Simulation summary

Q: What does DD-PBE0 on HSE06 geometries give for In on the P site in cubic InP (F4̄3m) (charge +3, spin 1/2, about Cs symmetry, nucleus: In with 4 P at 2.54 to 2.61 Å, 5.8 Å from the atom with the most spin, mean of 2 alike) (remark: this charge is never the stable one; the isotropic part lacks core polarization)?
A: The isotropic ¹¹⁵In hyperfine coupling a is 59.9 MHz and the axial ¹¹⁵In hyperfine coupling b (A∥ = a + 2b) is 9.05 MHz.

Task: estimate the PBEsol on HSE06 geometries result for Zr on In's site next to interstitial O in bixbyite In2O3 (Ia-3) (charge 0, spin 1/2, on the In site with 6 O at a mean 2.19 Å, about C1 symmetry, nucleus: In with 6 O at 2.09 to 2.22 Å, 3.8 Å from the atom with the most spin) (remark: this charge is never the stable one; the isotropic part lacks core polarization).
Answer: isotropic ¹¹⁵In hyperfine coupling a -37.2 MHz and axial ¹¹⁵In hyperfine coupling b (A∥ = a + 2b) 3.35 MHz